Task: estimate the ωB97M-V//ωB97X-D3(BJ) result for the gas-phase abstraction Co(tmeda)Cl2 + SiH3 → Co(tmeda)Cl + SiH3Cl (tmeda: tetramethylethylenediamine) (remark: this method missed its lab check on transition metals' reaction enthalpies).
Answer: reaction enthalpy at 298 K -51.9 kJ/mol, Gibbs energy of reaction at 100 °C and 1 bar -56.5 kJ/mol, Gibbs energy of reaction at 200 °C and 1 bar -57.4 kJ/mol, Gibbs energy of reaction at 300 °C and 1 bar -58.2 kJ/mol and Gibbs energy of reaction at 400 °C and 1 bar -58.8 kJ/mol

Q: What does ωB97M-V//PBE0-D3(BJ) give for the gas-phase reaction VCl4 + HF → VFCl3 + HCl (remark: not checked against measurements)?
A: The reaction enthalpy at 298 K is -15.8 kJ/mol, the Gibbs energy of reaction at 298 K and 1 bar is -21 kJ/mol, the Gibbs energy of reaction at 500 K and 1 bar is -24 kJ/mol and the Gibbs energy of reaction at 700 K and 1 bar is -27 kJ/mol.